First-principles data

crystal & system & method & remark & result \\
\hline
anatase cell of 16 TiO$_2$ units with 1 Y and 1 Sb occupying Ti positions & lowest-energy configuration found, zero stress, space group C2, axes of the ideal anatase cell with a ≤ b & PBEsol on r2SCAN+rVV10 geometries & not checked against measurements & mean Ti Born charge Z* parallel to a 6.27 e; average Born effective charge of Ti along the b axis 6.27 e; average Born effective charge of Ti along the c axis 5.40 e; mean Sb Born charge Z* parallel to a 5.47 e; average Born effective charge of Sb along the b axis 5.47 e; average Born effective charge of Sb along the c axis 5.36 e \\
(Na, Ta) co-substituted perovskite SrTiO$_3$ (1 Na on Sr sites and 1 Ta on Ti sites per 8 formula units) & unstressed Cm phase, single quasi-random configuration, pseudocubic frame with a ≤ b ≤ c & PBEsol on r2SCAN+rVV10 geometries & not checked against measurements & mean Ti Born charge Z* parallel to a 6.93 e; average Born effective charge of Ti along the b axis 6.92 e; average Born effective charge of Ti along the c axis 6.92 e; mean Ta Born charge Z* parallel to a 7.96 e; average Born effective charge of Ta along the b axis 7.88 e; average Born effective charge of Ta along the c axis 7.88 e \\
perovskite CaTiO3 with 1 K for Ca and 1 Nb for Ti in 8 formula units & one quasi-random cell, stress-free, space group P1, pseudocubic axes a ≤ b ≤ c & PBEsol on r2SCAN+rVV10 geometries & not checked against measurements & mean Ti Born charge Z* parallel to a 7.01 e; average Born effective charge of Ti along the b axis 6.78 e; average Born effective charge of Ti along the c axis 6.79 e; mean Nb Born charge Z* parallel to a 7.84 e; average Born effective charge of Nb along the b axis 7.71 e; average Born effective charge of Nb along the c axis 7.82 e \\